First-principles data

| formula | space group | case | method | remark | result |
|---|---|---|---|---|---|
| Ge4SeS3 | P-1 | Ta_Ge, alloy with ordered site occupancy, 2i crystallographic site with 3 adjacent sulfur atoms, 2.44 Å away on average | r2SCAN+rVV10 with HSE06 band edges | - | E_ZPL (electron capture, initial charge +1) 0.92 eV; Franck-Condon shift dFC for capture of an electron by a center of charge +1 0.20 eV; average phonon energy for electron capture in charge state +1 22 meV; HR factor S, lower limit (e⁻ capture, charge state +1) 9.2; classical barrier height Eb for radiationless electron capture at defect charge +1 0.64 eV; emission FWHM at room temperature for electron capture in charge state +1 0.25 eV |
| hexagonal lanthana | P-3m1 | Co_La | HSE06 hybrid DFT | this method missed its lab check on levels | E_ZPL (electron capture, initial charge 0) 3.14 eV; Franck-Condon shift dFC for capture of an electron by a center of charge 0 1.23 eV; average phonon energy for electron capture in charge state 0 69 meV; HR factor S, lower limit (e⁻ capture, charge state 0) 18.0; classical barrier height Eb for radiationless electron capture at defect charge 0 0.73 eV; Eem (radiative e⁻ capture, initial charge 0) 1.90 eV |
| Al7BN8 | Cm | Co_i, chemically ordered alloy | HSE06 hybrid DFT | a lower state may be missing; this method missed its lab check on levels | zero-phonon line (ZPL) for hole capture at q = 0 2.68 eV; reorganization energy for hole capture by the q = 0 defect 0.83 eV; avg. phonon energy (h⁺ capture at q = 0) 100 meV; lower bound on the HR factor for hole capture at charge 0 8.3; classical barrier height Eb for nonradiative h⁺ capture at q = 0 1.03 eV; peak emission energy Eem for hole capture at charge 0 (if radiative) 1.85 eV |
| AlIn3As4 | P-43m | Pd_Al, chemically ordered alloy | HSE06 hybrid DFT | - | zero-phonon line (ZPL) for hole capture at q = -1 0.61 eV |
| CuAu-I AlGaAs2 | - | vanadium replacing gallium, chemically ordered alloy | HSE06 hybrid DFT | this method missed its lab check on levels | zero-phonon line (ZPL) for hole capture at q = -1 1.42 eV; reorganization energy for hole capture by the q = -1 defect 0.18 eV; avg. phonon energy (h⁺ capture at q = -1) 29 meV; lower bound on the HR factor for hole capture at charge -1 6.4; classical barrier height Eb for nonradiative h⁺ capture at q = -1 2.12 eV; peak emission energy Eem for hole capture at charge -1 (if radiative) 1.24 eV |
| rhombohedral molybdenum disulphide | - | Pt_Mo | DD-RSH-CAM | - | E_ZPL (electron capture, initial charge 0) 0.77 eV; Franck-Condon shift dFC for capture of an electron by a center of charge 0 0.06 eV; Eem (radiative e⁻ capture, initial charge 0) 0.72 eV; emission FWHM at room temperature for electron capture in charge state 0 0.13 eV |
| cristobalite-like GeSe2 | I-42d | Bi on Ge's site | DD-RSH-CAM | a charge may not be stable; this method missed its lab check on levels | E_ZPL (electron capture, initial charge 0) 1.72 eV; Franck-Condon shift dFC for capture of an electron by a center of charge 0 0.54 eV; average phonon energy for electron capture in charge state 0 18 meV; classical barrier height Eb for radiationless electron capture at defect charge 0 0.65 eV; Eem (radiative e⁻ capture, initial charge 0) 1.18 eV; emission FWHM at room temperature for electron capture in charge state 0 0.40 eV |
| tetragonal perovskite BTO | - | Au_i | r2SCAN with HSE06 band edges | the perfect host is probably unstable at 0 K; a lower state may be missing | zero-phonon line (ZPL) for hole capture at q = +1 2.29 eV |
| HfZrO4 | P-1 | Pd on Hf's site, an ordered alloy | HSE06 hybrid DFT | a charge may not be stable | E_ZPL (electron capture, initial charge -1) 3.05 eV; Franck-Condon shift dFC for capture of an electron by a center of charge -1 1.91 eV; average phonon energy for electron capture in charge state -1 45 meV; classical barrier height Eb for radiationless electron capture at defect charge -1 0.17 eV; Eem (radiative e⁻ capture, initial charge -1) 1.14 eV; emission FWHM at room temperature for electron capture in charge state -1 0.82 eV |
| Al8SbAs7 | F-43m | Ti on Al's site, an ordered alloy, on the 16e site with 4 As neighbours at a mean 2.48 Å | r2SCAN with HSE06 band edges | this method missed its lab check on levels | E_ZPL (electron capture, initial charge +1) 0.96 eV; Franck-Condon shift dFC for capture of an electron by a center of charge +1 0.14 eV; average phonon energy for electron capture in charge state +1 38 meV; HR factor S, lower limit (e⁻ capture, charge state +1) 3.7; classical barrier height Eb for radiationless electron capture at defect charge +1 1.20 eV; emission FWHM at room temperature for electron capture in charge state +1 0.22 eV |
| Zn3MgSe4 | P-43m | Na_Mg, chemically ordered alloy | HSE06 hybrid DFT | not converged with the cell's size; a lower state may be missing; a charge may not be stable; not checked against measurements | E_ZPL (electron capture, initial charge 0) 2.38 eV; Franck-Condon shift dFC for capture of an electron by a center of charge 0 0.41 eV; average phonon energy for electron capture in charge state 0 21 meV; HR factor S, lower limit (e⁻ capture, charge state 0) 19.4; classical barrier height Eb for radiationless electron capture at defect charge 0 2.33 eV; Eem (radiative e⁻ capture, initial charge 0) 1.96 eV |
| AlInP2 | P-4m2 | Ce_In | r2SCAN with HSE06 band edges | not checked against measurements | E_ZPL (electron capture, initial charge +1) 1.91 eV; Franck-Condon shift dFC for capture of an electron by a center of charge +1 0.23 eV; average phonon energy for electron capture in charge state +1 28 meV; classical barrier height Eb for radiationless electron capture at defect charge +1 3.02 eV; emission FWHM at room temperature for electron capture in charge state +1 0.27 eV |
| Al7ScN8 | Cm | K_Al, ordered-alloy cell, site 2a, N coordination number 4, mean interatomic distance to these N atoms 1.91 Å | HSE06 hybrid DFT | a lower state may be missing | E_ZPL (electron capture, initial charge -1) 3.23 eV; Franck-Condon shift dFC for capture of an electron by a center of charge -1 0.81 eV; average phonon energy for electron capture in charge state -1 74 meV; HR factor S, lower limit (e⁻ capture, charge state -1) 11.0; classical barrier height Eb for radiationless electron capture at defect charge -1 1.81 eV; Eem (radiative e⁻ capture, initial charge -1) 2.42 eV |
| GaAl3P4 | P-43m | Si on P's site, an ordered alloy | DD-RSH-CAM | this method missed its lab check on levels | E_ZPL (electron capture, initial charge 0) 1.72 eV; Franck-Condon shift dFC for capture of an electron by a center of charge 0 0.33 eV; average phonon energy for electron capture in charge state 0 44 meV; HR factor S, lower limit (e⁻ capture, charge state 0) 7.7; classical barrier height Eb for radiationless electron capture at defect charge 0 1.42 eV; Eem (radiative e⁻ capture, initial charge 0) 1.38 eV |
| Zn4SeS3 | P-43m | Nb_Zn, chemically ordered alloy | r2SCAN with HSE06 band edges | - | E_ZPL (electron capture, initial charge +2) 2.28 eV; Franck-Condon shift dFC for capture of an electron by a center of charge +2 0.30 eV; average phonon energy for electron capture in charge state +2 31 meV; HR factor S, lower limit (e⁻ capture, charge state +2) 9.5; classical barrier height Eb for radiationless electron capture at defect charge +2 3.26 eV; emission FWHM at room temperature for electron capture in charge state +2 0.31 eV |
| CdMg3Te4 | P-43m | N_Te, chemically ordered alloy | DD-RSH-CAM | a lower state may be missing; this method missed its lab check on levels | E_ZPL (electron capture, initial charge 0) 2.46 eV; Franck-Condon shift dFC for capture of an electron by a center of charge 0 1.82 eV; average phonon energy for electron capture in charge state 0 20 meV; HR factor S, lower limit (e⁻ capture, charge state 0) 89.1; classical barrier height Eb for radiationless electron capture at defect charge 0 0.06 eV |
| Si2CN4 (silicon carbodiimide nitride) | Aea2 | Rh_Si | HSE06 hybrid DFT | - | zero-phonon line (ZPL) for hole capture at q = -2 3.69 eV; reorganization energy for hole capture by the q = -2 defect 0.92 eV; peak emission energy Eem for hole capture at charge -2 (if radiative) 2.77 eV; PL band width W(300 K) for hole capture by the -2 state 0.70 eV |
| α-germanium monotelluride | R3m | O_Te | HSE06 hybrid DFT | this method missed its lab check on levels | E_ZPL (electron capture, initial charge -2) 0.38 eV; Franck-Condon shift dFC for capture of an electron by a center of charge -2 0.45 eV |
| alpha-quartz germania | P3121 | Be_Ge | HSE06 hybrid DFT | - | E_ZPL (electron capture, initial charge -1) 2.40 eV; Franck-Condon shift dFC for capture of an electron by a center of charge -1 1.13 eV; average phonon energy for electron capture in charge state -1 82 meV; HR factor S, lower limit (e⁻ capture, charge state -1) 13.9; classical barrier height Eb for radiationless electron capture at defect charge -1 0.35 eV; Eem (radiative e⁻ capture, initial charge -1) 1.27 eV |
| B20 ruthenium monosilicide | - | Pd_i | DD-RSH-CAM | an unsure finite-size correction; a lower state may be missing; may be too deep; this method missed its lab check on levels | E_ZPL (electron capture, initial charge 0) 0.26 eV |
| ZnMgSe2 | P-4m2 | Pb_Zn, chemically ordered alloy | r2SCAN+rVV10 with HSE06 band edges | - | E_ZPL (electron capture, initial charge +1) 1.91 eV; Franck-Condon shift dFC for capture of an electron by a center of charge +1 0.33 eV; average phonon energy for electron capture in charge state +1 27 meV; HR factor S, lower limit (e⁻ capture, charge state +1) 12.0; classical barrier height Eb for radiationless electron capture at defect charge +1 1.91 eV; emission FWHM at room temperature for electron capture in charge state +1 0.32 eV |
| hexagonal molybdenum ditelluride | - | vanadium replacing molybdenum | r2SCAN+rVV10 with HSE06 band edges | this method missed its lab check on levels | E_ZPL (electron capture, initial charge 0) 0.83 eV; Franck-Condon shift dFC for capture of an electron by a center of charge 0 0.04 eV; emission FWHM at room temperature for electron capture in charge state 0 0.11 eV |
| cubic scandia | Ia-3 | Pt_Sc, at the 24d position, 6 × O at ⟨d⟩ = 2.12 Å | r2SCAN with HSE06 band edges | a charge may not be stable | zero-phonon line (ZPL) for hole capture at q = -1 2.93 eV; reorganization energy for hole capture by the q = -1 defect 1.08 eV; avg. phonon energy (h⁺ capture at q = -1) 46 meV; lower bound on the HR factor for hole capture at charge -1 23.5; classical barrier height Eb for nonradiative h⁺ capture at q = -1 0.79 eV; PL band width W(300 K) for hole capture by the -1 state 0.62 eV |
| MgZnO2 | Pmc21 | interstitial Cu, an ordered alloy | DD-RSH-CAM | a lower state may be missing; this method missed its lab check on levels | zero-phonon line (ZPL) for hole capture at q = +1 3.32 eV; reorganization energy for hole capture by the q = +1 defect 1.66 eV; peak emission energy Eem for hole capture at charge +1 (if radiative) 1.66 eV; PL band width W(300 K) for hole capture by the +1 state 0.76 eV |